| formula | case | method | remark | result |
|---|---|---|---|---|
| bilayer of GaSe-type Ga2SSe (S-Ga-Ga-Se from the bottom) on H-MoTe2 sliding from AbA BccB to AbA CaaC stacking | site order bottom to top, uppercase = anion, coherently strained layers | DFT (LDA) | not checked against measurements | peak interlayer shear stress (out of AbA BccB stacking) 556 MPa |
| bilayer of ZrSSe (Se-Zr-S from the bottom) on ZrSSe (S-Zr-Se from the bottom) sliding from AbC AbC to AbC BcA stacking | stacking listed bottom to top, anions in uppercase | r2SCAN+rVV10 | not checked against measurements | peak interlayer shear stress (out of AbC AbC stacking) 470 MPa |